Calculated properties

compound	case	theory	remark	result
H interstitial at the SiO2/Si0.75Ge0.25(110) interface (Si0.75Ge0.25 strained to Si)	0.6 Å into the Si0.75Ge0.25 from interface 2, bonded to 1 O at charge +1, bonded to 1 Si at charge -1	HISS	one site in one model; a metastable level in HSE06; its depth differs with its charge; the same calculation in HSE06 missed its lab check	E(+1/0) − EV, with EV of Si0.75Ge0.25 1.10 eV
Ge vacancy near the interface of pseudomorphic Si0.75Ge0.25 on Si(001)	depth 2.1 Å in Si0.75Ge0.25 from interface 1, 4 Si nearest neighbours	TASK	one site in one model; a nearby site is lower; a lower state of another sort isn't counted; the same calculation in HSE06 missed its lab check	E(0/-1) − EV, with EV of Si0.75Ge0.25 0.33 eV; E(-1/-2) − EV, with EV of Si0.75Ge0.25 0.38 eV